baddeleyite-type HfO2, silver substitutional on hafnium, spin-polarized, total moment 0 μB at charge state -1 and 1 μB at charge state -2; DD-r2SCAN; mass-weighted displacement ΔQ between the charge states (-1/-2) 3.39 amu^½ Å; largest displacement of an atom between the charge states (-1/-2) 0.26 Å